Task: estimate the r2SCAN+rVV10 result for niobium diselenide (NbSe₂) [P6₃mc].
Answer: μ_0M_s 0.15 T and spin polarization P at the Fermi energy -65 %

Q: What does r2SCAN+rVV10 give for K2Zr3Cl9 [C2/m]?
A: The μ_0M_s is 0.063 T.

Task: estimate the r2SCAN+rVV10 result for Cs2PuBr4 [I4/mmm].
Answer: μ_0M_s 0.23 T and spin polarization P at the Fermi energy 100 %

Q: What does DFT-r2SCAN give for NiPt₆Cu [C2/m]?
A: The μ_0M_s is 0.28 T and the spin polarization P at the Fermi energy is -26 %.

Q: What does DFT-r2SCAN give for Fe₈Co₂Zn [C2/m]?
A: The μ_0M_s is 2.25 T and the spin polarization P at the Fermi energy is -33 %.

Task: estimate the DFT-r2SCAN result for CaCo₂Ga [Pmma].
Answer: μ_0M_s 0.56 T and spin polarization P at the Fermi energy -14 %

Q: What does r2SCAN+U give for Cr₂TiO₅ [Cmcm]?
A: The μ_0M_s is 0.79 T.

Task: estimate the DFT-r2SCAN result for NiRhAu2 [P4mm].
Answer: μ_0M_s 0.36 T and spin polarization P at the Fermi energy -42 %

Task: estimate the DFT-r2SCAN result for Hf₂PdCu₃ [P4mm].
Answer: μ_0M_s 0.025 T and spin polarization P at the Fermi energy 16 %

Q: What does DFT-r2SCAN give for Co₅Ir [C2/m]?
A: The μ_0M_s is 1.75 T and the spin polarization P at the Fermi energy is -62 %.

Task: estimate the DFT-r2SCAN result for ZrTi₂GaC [P4/mmm].
Answer: μ_0M_s 0.15 T and spin polarization P at the Fermi energy -10 %

Task: estimate the DFT-r2SCAN result for Zr₃B₄ [Immm].
Answer: μ_0M_s 0.033 T and spin polarization P at the Fermi energy -29 %